1. AuAgIn intermetallic, (001) film, approximately 9 Å thick: DFT (PBEsol) work function 4.62 eV
2. monoclinic InGaAl₈As₈Sb₂ (C2): r2SCAN meta-GGA mean distance from Ga to its 4 nearest neighbours 2.538 Å, mean distance from In to its 4 nearest neighbours 2.680 Å
3. trigonal Pt₂Ag intermetallic (P-3m1), (10-11) surface, 13.6 Å thick layer: HISS density of states within about 0.2 eV of the Fermi level 0.602 states/eV per atom
4. triclinic AgCu₁₉ intermetallic (P-1), lithium replacing copper (site 9 of 10), 1 out of 38: DFT (PBEsol) density of states within about 0.4 eV of the Fermi level 0.294 states/eV per atom